Compound  Method  Remark  Result
amorphous Fe51B32Co17  r2SCAN  a learned potential made the glass  density 7.32 g/cm³
amorphous Ti47Si27Hf26 oxide  r2SCAN+rVV10  a learned potential made the glass  density 4.767 g/cm³; Young's modulus 104.428 GPa; mean coordination of the cations 5.224; mean bond length 1.917 Å; formation energy -3.284 eV/atom
amorphous Al$_{0.69}$B$_{0.31}$O$_{x}$N$_{y}$ (N/(N+O) = 0.28)  r2SCAN+rVV10  a learned potential made the glass  density 2.884 g/cm³; Young's modulus 154.728 GPa; mean coordination of the cations 4.069; mean bond length 1.740 Å; formation energy -2.449 eV/atom
amorphous N$_{13}$Pd$_{21}$Zr$_{66}$  r2SCAN  a learned potential made the glass  density 7.357 g/cm³; mean coordination 11.533; mean bond length 2.996 Å; formation energy -0.665 eV/atom